First-principles data

compound & space group & theory & formation energy [eV/atom] & experimental value \\
\hline
BeScAlTiO₆ & P2₁2₁2₁ & r2SCAN & -3.39 & - \\
CsCuPTeSe₂ & P2₁/c & r2SCAN & -0.55 & - \\
Ta₃Ru₂ & P4/nmm & r2SCAN & -0.35 & - \\
SiS₂ (silicon(IV) sulfide) & Pna2₁ & r2SCAN+rVV10 & -0.72 & SiS2 (Ibam): formation enthalpy -250.6 kJ/mol (298 K) \\
S (sulphur) & R3̄ & optB86b-vdW & 0.03 & S (monoclinic, P21/c): formation enthalpy 0.3 kJ/mol, or 0.0031 eV/atom (298 K, calorimetry) \\
Al₂O₃ (aluminium oxide) & Cmc2₁ & r2SCAN & -3.21 & Al2O3 (α, R-3c): formation enthalpy -1675.7 kJ/mol \\
YSb3Se6 & P21/m & r2SCAN & -0.75 & - \\
KNaCu₆S₄ & R3̄m & r2SCAN & -0.54 & - \\
RbSrSb & P4/nmm & r2SCAN & -0.96 & - \\
WMo3Se8 & P-6m2 & HSE06+D3 & -0.73 & - \\
Ba3Nb5O14N & P4bm & r2SCANh & -2.98 & - \\
Nd₄NiMn₃O₁₂ & P1̄ & r2SCAN+U & -2.88 & - \\
In₂C₃Te₃ & P3̄m1 & r2SCAN+rVV10 & -0.23 & - \\
CuHg₃O₄ & P2₁/c & r2SCAN+U & -0.51 & - \\
K₅Ba₃O₃ & P4/nmm & r2SCAN & -1.45 & - \\
LaAl₄Sb₅ & P3m1 & r2SCAN & -0.49 & - \\